Simulation summary

MoCoAl₅ (space group P4/mmm); DFT-PBEsol; v_t (polycrystal) 3.929 km s⁻¹; Debye temperature from elastic constants 532.0 K
V3Mo (space group Fm-3m); PET-OMAD-S (machine-learned potential); v_t (polycrystal) 1.808 km s⁻¹; Debye temperature from elastic constants 257.4 K
Cs₂Sb₂OTe₃ (space group P1); DFT-PBEsol; v_t (polycrystal) 0.970 km s⁻¹; Debye temperature from elastic constants 96.21 K
CaYIr2Rh2 (space group Imm2); PET-OMAD-S (machine-learned potential); v_t (polycrystal) 2.474 km s⁻¹; Debye temperature from elastic constants 318.8 K
MgCd₂HgS₂Se₂ (space group Pm); PET-OMAD-S (machine-learned potential); v_t (polycrystal) 1.653 km s⁻¹; Debye temperature from elastic constants 187.4 K
Cu₄Zn₂SiGeSe₅S₃ (space group P1); PET-OMat-S (machine-learned potential); v_t (polycrystal) 2.459 km s⁻¹; Debye temperature from elastic constants 297.6 K
BaSrPt (space group I4mm); DFT-PBEsol; v_t (polycrystal) 1.330 km s⁻¹; Debye temperature from elastic constants 136.0 K
ZnCrO3 (space group R-3); DFT-PBEsol; v_t (polycrystal) 2.478 km s⁻¹; Debye temperature from elastic constants 392.0 K
AcLuS₃ (space group Cmcm); HISS; v_t (polycrystal) 2.475 km s⁻¹; Debye temperature from elastic constants 281.8 K
K₃H₂F (space group Immm); SG4; v_t (polycrystal) 2.625 km s⁻¹; Debye temperature from elastic constants 313.0 K
BeZnCd₄S₆ (space group Cm); PET-OMAD-S+D3(BJ) (machine-learned potential); v_t (polycrystal) 2.223 km s⁻¹; Debye temperature from elastic constants 270.0 K
AgInSnTe₂Se₂ (space group P1); MACE-MPA-0+D3(BJ) (machine-learned potential); v_t (polycrystal) 1.480 km s⁻¹; Debye temperature from elastic constants 157.9 K